| Formula | Space group | Case | Functional | Remark | Result |
|---|---|---|---|---|---|
| PdNiAgSn | I-4m2 | on the lattice of PdNiCuSn | PBEsol | - | DOS within ~0.2 eV of EF 0.446 states/eV per atom; average Fermi velocity 6.585 10⁵ m/s; largest local spin magnetic moment μ_spin 0.000 μB; intraband plasma frequency ωp (isotropic average) 6.824 eV; intraband plasma frequency ωp (E ∥ ab) 6.088 eV; intraband plasma energy for polarisation parallel to the c axis 8.098 eV |
| Pb2S3 | C2/m | - | BEEF-vdW | doubtful | average volume per atom 29.2 Å³/atom |
| Ag3AuCu2Sn2 | Amm2, #38 | - | SevenNet-0 (machine-learned potential) | - | formation energy 0.01 eV/atom |
| ZrAuCu4 | F-43m, #216 | - | EAM (force field) | - | lowest optical-branch frequency at the BZ center (negative for an imaginary mode) 77.12 cm^-1 |
| Na3TeH | Pm-3m | - | LDA | - | static dielectric constant 11.7 |
| In4NAs3 | R3m, #160 | -2.4% biaxial strain in the (0001) plane, other dimensions held | r2SCAN | - | DOS within ~0.2 eV of EF 0.084 states/eV per atom; total energy per atom referenced to zero strain 14.00 meV per atom; direction-averaged in-plane stress σip (positive for tension) -3.931 GPa |
| RuPtCuAl3 | Amm2 | - | PET-MAD-S 1.6 (machine-learned potential) | - | bulk modulus B 149 GPa |
| Zr4AuAlN2 | P-6m2, #187 | - | PBEsol | - | ρ(300 K) 51.4 μΩ cm |
| Hf2SnPtSe8 | P2/m, #10 | - | rVV10 | - | average volume per atom 25.4 Å³/atom |
| ordered Mg0.5Hg0.5F2 | P4/mmm, #123 | - | LDA | doubtful | hole effective mass mh* harmonically averaged over directions 2.567 mₑ |
| Bi3O4I | P4/mmm | - | r2SCAN | - | effective mass of electrons 0.24 mₑ |
| La2YAlN | P4/mmm | - | LDA | doubtful: the cell and its end members may not have kept one structure | enthalpy of mixing ΔH_mix from the Pm-3m end members La3AlN and Y3AlN 36.16 meV per atom |
| BiSbSTe2 | Cm, #8 | +1% uniaxial strain along [010] | PET-OMAD-S+D3(BJ) (machine-learned potential) | - | total energy per atom referenced to zero strain 0.387 meV per atom; axial stress under uniaxial loading (tensile positive) 0.427 GPa |
| Si4C3Ge | Pmm2, #25 | at 3 GPa | HSE06 | - | DOS within ~0.2 eV of EF 0.078 states/eV per atom |
| Rb2CaCd2O4 | C2/m | - | r2SCAN | without LO-TO splitting | maximum zone-center phonon frequency (no LO-TO splitting) 506 cm^-1 |
| Cs4Rb2OTe2 | C2/m, #12 | - | r2SCAN+D3(BJ)-ATM | doubtful | hole effective mass mh* harmonically averaged over directions 3.834 mₑ |